Q: What does rev-vdW-DF2 give for the reaction Ru(CH2CHCHCH2)(PhEt)* → Ru(CH2CHCHCH2)* + PhEt* on Ru(10-11) (PhEt: ethylbenzene) (remark: the barrier may be too low, as DFT didn't follow the whole path; the barrier may be far too high, as the path may not begin at the reactant's lowest pose)?
A: The transition-state Ru–C bond length for the bond being broken is 2.71 angstrom, the magnitude of the TS imaginary frequency with the slab atoms held fixed is 12 cm^-1, the Q_ads^TS (Bader, net) is -0.77 e and the zero-point energy correction to the forward activation energy is 0.00 eV.